Calculated properties

| Compound | Symmetry | System | Theory | Result |
|---|---|---|---|---|
| Cd2MgSe2Te | Immm, No. 71 | at the lattice parameters of Pb2MgSe2Te | DFT (LDA) | D(E) averaged from about 0.2 eV below to about 0.2 eV above EF 0.192 states/eV per atom |
| dinickel germanide | P-62m, No. 189 | - | WC | D(E) averaged from about 0.2 eV below to about 0.2 eV above EF 0.333 states/eV per atom |
| La2Al3Sn | Pmm2, No. 25 | - | DFT (r2SCAN) | D(E) averaged from about 0.2 eV below to about 0.2 eV above EF 0.369 states/eV per atom; Drude ħω_p (rms average over x, y and z) 3.397 eV; direction-averaged resistivity scaling figure of merit (ρ0λ) 23.19 10⁻¹⁶ Ω m² |
| h-TiAl2 | - | - | DFT-PBEsol | D(E) averaged from about 0.2 eV below to about 0.2 eV above EF 0.444 states/eV per atom |
| SrMgAgSn2 | I-4m2, No. 119 | under uniaxial strain of +3% in the [001] direction | r2SCAN+D3(BJ)+SOC | D(E) averaged from about 0.2 eV below to about 0.2 eV above EF 0.209 states/eV per atom; elastic strain energy 6.309 meV atom⁻¹; axial stress under uniaxial loading (tensile positive) 2.539 GPa |
| Hf2PdPt3 | P4mm, No. 99 | - | hybrid DFT (HSE06) | D(E) averaged from about 0.2 eV below to about 0.2 eV above EF 0.451 states/eV per atom |
| LiO8 | Cm | at 1.5 GPa | DFT-PBEsol | D(E) averaged from about 0.2 eV below to about 0.2 eV above EF 0.274 states/eV per atom |
| CoAgSn4 | P4/mmm, No. 123 | - | hybrid DFT (HSE06) | D(E) averaged from about 0.2 eV below to about 0.2 eV above EF 0.479 states/eV per atom |
| Nb7Mo | I4/mmm, No. 139 | - | rev-vdW-DF2 | D(E) averaged from about 0.2 eV below to about 0.2 eV above EF 1.276 states/eV per atom |
| W7Ge | Pm-3 | - | r2SCAN+SOC | D(E) averaged from about 0.2 eV below to about 0.2 eV above EF 0.434 states/eV per atom |
| Ni2Cu3 | C2/m | - | DFT (r2SCAN) | D(E) averaged from about 0.2 eV below to about 0.2 eV above EF 0.736 states/eV per atom; Drude ħω_p (rms average over x, y and z) 4.739 eV; direction-averaged resistivity scaling figure of merit (ρ0λ) 10.19 10⁻¹⁶ Ω m² |
| Sn2Ge3C | Cm, No. 8 | - | hybrid DFT (HSE06) | D(E) averaged from about 0.2 eV below to about 0.2 eV above EF 0.017 states/eV per atom |